First-principles data

Q: What does r²SCAN+rVV10 give for the ligand transfer F* + TiCl4 → Cl* + TiFCl3, which hands Cl to a top Zr atom (originally bonded to 5 F and 3 O; already with 1 Cl in place of as many F) on fluorinated (-111) surface of monoclinic ZrO2 with 18.0 F atoms per nm² (surface area of 1.33 nm² per cell) (remark: this method missed its lab check on barriers; a more strongly bound state lies off this path; the ligand ends on another atom; the saddle may be that of another motion; the starting surface has a lower form; the surface is metastable, as it has a lower form)?
A: The overall barrier including desorption (largest rise from any state to a later one) is 0.60 eV.

Task: estimate the HSE06-D3//r²SCAN+rVV10 result for ZrCp(NMe2)3 adsorbed on fluorinated β-Ga2O3(010), with 2.9 terminal F and 8.7 bridging F per nm² (coverage 0.73 per nm², intact) (remark: not checked against measurements; the surface is metastable, as it has a lower form; a bond of the surface opens).
Answer: E_ads (negative for stable adsorption) -3.34 eV

Q: What does RPBE on r²SCAN geometries give for an extra La atom in amorphous Pd80Si20 (relaxed from the largest voids, mean over sites) (remark: not checked against measurements; a learned potential made the glass)?
A: The solution energy referenced to bulk La is -1.87 eV.

Task: estimate the ωB97X-D3(BJ) result for the gas-phase abstraction Ir(MeCp)(chd) + Cl → Ir(cyclo[CH2CHCHCHCHCH])(MeCp) + HCl (chd: 1,3-cyclohexadiene).
Answer: molar reaction entropy Δ_rS at T = 298 K and p = 1 bar 31.0 J/(mol K) and ZPE correction to ΔH_rxn -20.2 kJ mol⁻¹

Q: What does r²SCAN with HSE06 band edges give for substitutional Nb in Ge (chemical potentials referenced to the elemental phases) (remark: an unsure finite-size correction; not checked against measurements)?
A: The E_form (E_F at midgap) is 2.42 eV and the stable charge state q at midgap E_F is -1 e.

Task: estimate the rev-vdW-DF2 result for the band of the symmetric C-H stretch of CH3 bonded to Al (2 modes per cell) at the reacting site before the step O-H* + O-AlMe2* → (O)2AlMe* + CH4 (earlier: AlMe3 monomer binds at O-H and loses Me as CH4) on a-InGaZnO4 (6.9 OH/nm²) (in-plane cell area of 1.2 nm²) (remark: one small patch, and a learned potential made the glass).
Answer: average length of the stretching bonds 1.106 Å

Q: What does PBEsol on rescaled r²SCAN geometries give for a free-standing 0.71 nm thick (10-10) film of Ta2N (P-3m1) (8 atomic layers, both faces Ta-terminated and cut 0.89 Å above the next Ta layer) (remark: this method missed its lab check on elements' work functions)?
A: The Φ is 4.27 eV.

Task: estimate the r2SCAN meta-GGA result for an O atom (bonded to 4 In; 3.54 Å from the defect) at interstitial H (charge +1; as a hydroxyl; nearest metals Ga at 2.5 Å, In at 2.7 Å, Zn at 2.8 Å, Ga at 3.1 Å and In at 3.1 Å) in amorphous indium gallium zinc oxide with an atomic ratio of In:Ga:Zn = 3:2:1 (remark: such values missed their lab check; a learned potential made the glass; includes a lasting rearrangement of the glass).
Answer: ¹⁷O QCC (C_Q) -3.23 MHz and EFG tensor asymmetry 0.62

Q: What does HSE06 ΔSCF on r²SCAN geometries give for an O atom (neighbours Zn at 1.98 Å (which has 4 O), Zn at 1.98 Å (4 O), Zn at 2.07 Å (4 O), In at 2.17 Å (5 O); 2.45 Å from the defect) at an O vacancy holding one H (charge +1; as H on metal; the missing O was bonded to 2 In and 2 Zn; nearest metals In at 1.8 Å, In at 2.1 Å, Zn at 2.4 Å, Zn at 2.7 Å and Zn at 2.9 Å) in amorphous indium gallium zinc oxide with an atomic ratio of In:Ga:Zn = 5:1:6 (remark: not checked against measurements; a learned potential made the glass; includes a lasting rearrangement of the glass; without the cell's charged background, about 0.2 eV higher per unit of positive charge)?
A: The O 1s binding energy relative to the average for oxygen in the defect-free film is 0.78 eV.

Task: estimate the r²SCAN+rVV10 result for perovskite (CaTiO3)_8 containing 1 Ti-site Zn and 2 Ca-site La (lowest-energy config. found, stress = 0, SG P1, pseudocubic a ≤ b ≤ c) (remark: not checked against measurements; the perovskite cell's tilts and polarity may come from its cation order).
Answer: average bond angle at anions shared by neighboring octahedra 154.5 ° and largest departure of a unit-cell angle from 90° 0.8 °

Q: What does r²SCAN ΔSCF on HSE06 geometries give for an O atom (bonded to 1 Si at 1.61 Å, 1 Hf at 2.17 Å and 1 Zr at 2.35 Å; 4.1 Å from the defect's centre; 0.1 Å into the amorphous SiO2 from the interface) at an O vacancy (charge +2; 3.0 Å into the orthorhombic Hf0.5Zr0.5O2 from the interface) in a stack of o-Hf0.5Zr0.5O2(100) on a-SiO2 (remark: atoms' shifts narrowly missed their lab check; one small model of the interface; the alloy is an ordered stand-in; includes this model's interface dipole)?
A: The oxygen 1s binding-energy shift relative to the mean line inside defect-free orthorhombic Hf0.5Zr0.5O2 is 1.16 eV.

Task: estimate the DD-PBE0 on HSE06 geometries result for a complex of a substitutional Mn impurity at the Ga site and a substitutional Al impurity at the Ga site in GaN (charge -1, spin 5/2, about C1 symmetry, nucleus: Mn with 4 N at 2.07 to 2.08 Å, part of the defect and with the most spin) (remark: not checked against measurements).
Answer: e²Qq/h (⁵⁵Mn) 2.29 MHz

Q: What does LAK on r²SCAN geometries give for β-Ga2O3 (C2/m) with Mn on 8.33% of the Ga sites (3.2×10²¹ cm⁻³) (periodic array of neutral dopants, site beside 6 O, at the undoped r2SCAN lattice, site symmetry m, no spin-orbit coupling) (remark: not checked against measurements)?
A: The theoretical E_g (undoped host) is 3.246 eV.

Task: estimate the r²SCAN+rVV10 result for the band of the Si-O stretch of OH bonded to Si (mixed with the bend of OH bonded to Si; motion of the slab's own bonds; 5 modes per cell) at the reacting site before the step O-H* + Hf(MeCp)2Me(OMe) → O-Hf(MeCp)Me(OMe)* + MeCpH on low-cristobalite SiO2(101) (single-silanol coverage: 4.9 nm⁻²) (in-plane cell area of 1.6 nm²) (remark: not checked against measurements).
Answer: out-of-plane IR intensity per cell 370 km/mol

Task: estimate the optB88-vdW//rev-vdW-DF2 result for the reaction WH2Cp2(g) + 1/4 CH3CH(CH3)OH(g) → W(s) + 7/2 CH3CCH(g) + 1/4 CO(g) (remark: this method missed its lab check, putting depositions too far uphill).
Answer: reaction energy (electronic) 4.67 eV, ΔG_rxn (200 °C, each gas at 1 bar) 2.14 eV, ΔG_rxn (300 °C, each gas at 1 bar) 1.64 eV and ΔG_rxn (400 °C, each gas at 1 bar) 1.15 eV

Task: estimate the DD-r²SCAN result for Fe on Hf's site in HfSiO4 (I41/amd) (net spin 7 μB at charge +1 and 6 μB at charge 0, in a metastable form at charge 0) (remark: from an extrapolated curve; such values missed their lab check).
Answer: ΔE_rel at q = +1, initial geometry q = 0 1.37 eV and Huang–Rhys factor for lattice relaxation after the charge-state change 0 → +1, evaluated in charge state +1 38